compound & space group & theory & ε1 at 633 nm & imaginary part of the dielectric constant at a wavelength of 633 nm \\
\hline
ScPd3 & P63/mmc & DFT (r2SCAN) & 18 & 21 \\